Q: What does r²SCAN give for the (201) surface of Mn2RhIr in Cmmm?
A: The surface formation energy is 2.48 J/m².

Task: estimate the GGA-PBEsol result for Na2In3Bi3(01-11) in P3m1.
Answer: surface formation energy 0.37 J/m²

Q: What does r2SCAN+rVV10 give for Cs4SnTe4(101) in I-42m?
A: The surface formation energy is 0.17 J/m².

Q: What does r2SCAN+U give for Fe2O(O2)2(100) in I422?
A: The surface formation energy is 0.66 J/m².

Q: What does r²SCAN give for Ba5Ta2W2O13(010) in Cmcm?
A: The surface formation energy is 0.51 J/m².

Task: estimate the r²SCAN result for MgTiWO6(10-12) in P3.
Answer: surface formation energy 1.04 J/m²

Task: estimate the r²SCAN result for NbMnSi(20-21) in P-62m.
Answer: surface formation energy 2.34 J/m²

Task: estimate the r²SCAN result for bcc Fe(411).
Answer: surface formation energy 2.58 J/m²
As measured, Fe (δ, Im-3m) has a mean surface energy of 2.08 J/m² (polycrystal).

Task: estimate the r²SCAN result for Mn2Fe2Co(01-18) in R-3m.
Answer: surface formation energy 1.97 J/m²

Q: What does r²SCAN give for SrCa2LaNiFeNb2O12(100) in Cc?
A: The surface formation energy is 1.12 J/m².

Q: What does r²SCAN give for Li2SrNiCuN2(001) in Amm2 (NM calculation)?
A: The surface formation energy is 0.51 J/m².

Q: What does r2SCAN+U give for ScCr2W2O3F9(01-18) in R32?
A: The surface formation energy is 1.02 J/m².

Task: estimate the r²SCAN result for V4MnFe3(111) in Im-3m.
Answer: surface formation energy 2.58 J/m²

Q: What does r²SCAN give for Sc2Co2In(201) in P4/mbm?
A: The surface formation energy is 1.38 J/m².

Q: What does r²SCAN give for ScAl(BO3)2(10-14) in R-3?
A: The surface formation energy is 0.98 J/m².

Task: estimate the r²SCAN result for triclinic WO3(001).
Answer: surface formation energy 0.46 J/m²

Task: estimate the r2SCAN+rVV10 result for KGaSe2(114) in I-4m2.
Answer: surface formation energy 0.38 J/m²

Task: estimate the r²SCAN result for AgCu2AsS4(110) in I-4 (remark: may be polar).
Answer: surface formation energy 0.34 J/m²

Task: estimate the r²SCAN result for the (011) surface of Ba2SrCu3O7 in Pmmm.
Answer: surface formation energy 0.96 J/m²

Task: estimate the r²SCAN result for the (103) surface of Mn2BeAs2 in P42/nmc (remark: may be polar).
Answer: surface formation energy 0.82 J/m²

Q: What does r²SCAN give for the (100) surface of ZrNi4Ag in F-43m (no spin)?
A: The surface formation energy is 2.34 J/m².

Task: estimate the r2SCAN+D4 result for TeS2(001) in P2/c.
Answer: surface formation energy 0.12 J/m²

Task: estimate the r2SCAN+rVV10 result for the (110) surface of AgSbSe in P-1.
Answer: surface formation energy 0.39 J/m²

Task: estimate the r2SCAN+rVV10 result for LaAsS(101) in Pnma.
Answer: surface formation energy 0.78 J/m²